First-principles data

crystal  space group  case  functional  remark  result
RbZnP  #194  -  TASK  -  electron band mass 0.46 mₑ
BaRh₂Cd  #166  -  rMS-RPBEl  doubtful  average Fermi velocity 2.381 10⁵ m/s
Cs2Ge2BrCl5  Cm  -  PET-MAD-S 1.6 (machine-learned potential)  -  min. optical phonon freq. at Γ (imag. as negative) -121.7 cm⁻¹
PbTi2SnO6  Amm2  -  r2SCAN  -  a 3.819 Å; cell parameter along the b axis 7.607 Å; ρ_calc 6.397 g cm⁻³; mean NN distance 1.965 Å; Ti–neighbour distance averaged over the 5 closest atoms 1.932 Å
ordered Cd₀.₈Hg₀.₂Se₀.₂Te₀.₈  #160  -  r2SCAN+rVV10  -  formation energy per atom -0.47 eV atom⁻¹
Ba₂LaTaO₆  #148  -3% biaxial strain in the (0001) plane  r2SCAN  -  strain energy 19.30 meV/atom; mean biaxial stress (tension positive) -5.976 GPa
cinnabar (HgS)  -  -  r2SCAN+D3(BJ)  -  relative energy vs. the sphalerite-type polymorph -33.94 meV/atom
Cu₃Te₂  #155  -  PET-OMat-S (machine-learned potential)  -  elastic stiffness c11 116.5 GPa; elastic stiffness c12 54.37 GPa; elastic stiffness c13 48.27 GPa; elastic stiffness c33 75.34 GPa; elastic stiffness c44 -2.23 GPa
YNiC₂  #38  -  SG4  -  D(E) averaged from about 0.2 eV below to about 0.2 eV above EF 0.318 states/eV per atom; average Fermi velocity 3.523 10⁵ m/s
TiNb  #227  -  PBEsol  -  mean atomic volume 16.9 Å3/atom
Al4P3As  R3m  -  PBEsol+D3(BJ)  -  electron band mass 0.31 mₑ
Ti₂GeC  #160  -  r2SCAN  -  D(E) averaged from about 0.2 eV below to about 0.2 eV above EF 0.436 states/eV per atom; average Fermi velocity 4.654 10⁵ m/s